First-principles data

crystal; functional; remark; migration barrier of the pair of substitutional Al and a vacancy on Ru sites (along [1-210]) [eV]; migration barrier of the pair of substitutional Al and a vacancy on Ru sites (along [10-1-1]) [eV]; migration barrier of the Al interstitial or interstitialcy (along [1-210]) [eV]
Al diffusion along the (10-12)[1-210] symmetric tilt grain boundary in hcp Ru; RPBE; the same calculation in r2SCAN missed its lab check; 2.03; 2.41; 0.57